Computed values

crystal & symmetry & system & functional & remark & result & experiment \\
\hline
Ti5CN4 & C2/m & +2.25% shear strain between [001] and [010] & LAK & - & average DOS within approximately ±0.2 eV of the Fermi level 0.348 states/eV per atom & - \\
La2O9V2 & C2/m & external pressure of 2.5 GPa & GGA-PBEsol & - & cell length a 14.84 Å; unit-cell parameter b 3.697 Å; c lattice constant 6.350 Å; density ρ 5.214 g/cm3; average nearest-neighbor distance ⟨dNN⟩ 1.906 Å; d_min(La–first shell) 2.259 Å & - \\
molybdenum diselenide & - & two-dimensional (2D) nanosheet, uniaxial ε = -0.5% along the shortest lattice translation & GGA-PBE & without LO-TO splitting & maximum zone-center phonon frequency (no LO-TO splitting) 345 cm⁻¹ & - \\
Mo3O8W & R-3 & - & GGA-PBEsol & - & volume per atom 10 Å^3/atom & - \\
Hf3N8Si3 & P-6 & - & RPBE & - & computed band gap 2.4 eV & - \\
B2 AlIr & Pm-3m & - & RPBE & - & volume per atom 14 Å^3/atom & - \\
Rb2TaNbO6 & P4/mmm & - & r²SCAN & - & volume per atom 13 Å^3/atom & - \\
potassium arsenide & P63/mmc & fixed K3P cell & LDA & - & compression modulus 23 GPa & - \\
δ-titanium hydride & Fm-3m & - & SevenNet-l3i5 (machine-learned potential) & - & formation energy from the elements -0.5 eV per atom & formation enthalpy = -144 kJ/mol (cubic, 298 K) \\
Ba2O6PbZr & P4/mmm & - & HSE06@PBE & - & computed band gap 2.8 eV & - \\
Ga7BAs8 & Pm & - & PET-OMAD-S (machine-learned potential) & - & formation energy from the elements -0.2 eV per atom & - \\
BeCo2Si & Fm-3m & on the lattice of MnCo2Si & GGA-PBEsol & - & average nearest-neighbor distance ⟨dNN⟩ 2.407 Å; Be-site bond length averaged over the 8 nearest neighbours 2.407 Å & - \\